Computed values

[DFT (r2SCAN)] O replacing N in the TiN(001) / a-Al2O3 / TiN(001) stack, electrode surface layer at interface 1, local coordination 1×Al + 5×Ti, areal concentration 8.6×10¹³ cm⁻² (remark: one site in one model; includes a wider rearrangement of the stack; only its sign was checked against measurements): shift of the electron barrier (positive if the effective work function rises) = -0.05 eV
[DFT-PBEsol] O interstitial in a TiN(001)/amorphous HfO2/TiN(001) stack, at interface 2, 1.9 Å away from the last atomic plane of the electrode, 8.6×10¹³ cm⁻² (remark: one site in one model; the defect moves or rebonds away from this site; includes a wider rearrangement of the stack; only its sign was checked against measurements): shift of the electron barrier (positive if the effective work function rises) = 0.44 eV